RPBE at r²SCAN's lattice gives the (Pt<sub>Si</sub>–Li<sub>i</sub>) defect complex in diamond cubic silicon (Fd-3m, cubic) (charge +1, C3v symmetry, atom: the defect's Li, with 9 Si and 1 Pt as neighbours) (remark: the ground state's spin is unsure) a highest single-atom vibrational wavenumber in a 64-site cell with one k-point and all other atoms frozen of 427 cm⁻¹. r2SCAN predicts that the (Li<sub>Zn</sub>–H<sub>i</sub>) defect complex in zincblende zinc(II) selenide (charge 0, C3v symmetry, atom: the defect's Li, with 1 H and 3 Se as neighbours) (remark: the cell may be too small) has an ω<sub>E</sub> (stiffest axis, all other atoms clamped) of 445 cm⁻¹, an Einstein wavenumber along the intermediate principal axis (all other atoms fixed) of 444 cm⁻¹ and an Einstein wavenumber along the softest principal axis (all other atoms fixed) of 148 cm⁻¹. HSE06 at r²SCAN's lattice gives the (Si<sub>Al</sub>–V<sub>Al</sub>) defect complex in zincblende aluminum arsenide (charge 0, Cs symmetry, atom: the defect's Si, with 4 As as neighbours) (remark: the ground state's spin is unsure) a highest single-atom vibrational wavenumber in a 64-site cell with one k-point and all other atoms frozen of 368 cm⁻¹. r2SCAN predicts that the (B<sub>Ga</sub>–Mg<sub>Ga</sub>) defect complex in wurtzite gallium(III) nitride (P6<sub>3</sub>mc, hexagonal) (charge 0, C1 symmetry, atom: the defect's B, with 3 N as neighbours) has an ω<sub>E</sub> (stiffest axis, all other atoms clamped) of 857 cm⁻¹, an Einstein wavenumber along the intermediate principal axis (all other atoms fixed) of 761 cm⁻¹ and an Einstein wavenumber along the softest principal axis (all other atoms fixed) of 631 cm⁻¹. HSE06 at r²SCAN's lattice predicts that the (Cl<sub>O</sub>–Si<sub>Zr</sub>) defect complex in monoclinic zirconium oxide (charge +1, at a 3-fold site of O, C1 symmetry, atom: the defect's Si, with 5 O and 1 Cl as neighbours) has an ω<sub>E</sub> (stiffest axis, all other atoms clamped) of 529 cm⁻¹. r2SCAN predicts that Si on Ga's site next to Zn on Ga's site in zinc-blende GaP (F-43m) (charge 0, Cs symmetry, atom: the defect's Si, with 4 P as neighbours) has an ω<sub>E</sub> (stiffest axis, all other atoms clamped) of 380 cm⁻¹, an Einstein wavenumber along the intermediate principal axis (all other atoms fixed) of 366 cm⁻¹ and an Einstein wavenumber along the softest principal axis (all other atoms fixed) of 364 cm⁻¹. HSE06 at r²SCAN's lattice predicts that the point defect Mg<sub>Al</sub> in alpha-aluminium oxide (charge -1, C3 symmetry, atom: the defect's Mg, with 6 O as neighbours) has an ω<sub>E</sub> (stiffest axis, all other atoms clamped) of 447 cm⁻¹. r2SCAN gives the (Na<sub>Sr</sub>–H<sub>i</sub>) defect complex in tetragonal strontium titanium oxide (I4/mcm, tetragonal) (charge 0, C1 but nearly Cs symmetry, atom: the defect's H, with 1 O, 1 Na and 1 Sr as neighbours) (remark: the perfect host has unstable modes in r2SCAN) an ω<sub>E</sub> (stiffest axis, all other atoms clamped) of 3638 cm⁻¹, an Einstein wavenumber along the intermediate principal axis (all other atoms fixed) of 750 cm⁻¹ and an Einstein wavenumber along the softest principal axis (all other atoms fixed) of 640 cm⁻¹.